Simulation summary

DFT (PBE) predicts that Bi2FeAlO6 [R-3] (-2% biaxial strain in the (0001) plane) (remark: doubtful) has an average electron effective mass of 2.89 mₑ.